Compound & Space group & System & Method & Mg–O nearest-neighbour bond length for charge +2 [Å] & Mg displacement from the ideal lattice site, charge state +2 [Å] & Mg–O nearest-neighbour bond length for charge 0 [Å] & Mg displacement from the ideal lattice site, charge state 0 [Å] & Mg–O nearest-neighbour bond length for charge -2 [Å] & Mg displacement from the ideal lattice site, charge state -2 [Å] \\
\hline
ZrO2 & P42/nmc & Mg on Zr's site & DFT-HSE06 & 2.02 & 0.30 & 1.99 & 0.31 & 2.06 & 0.00 \\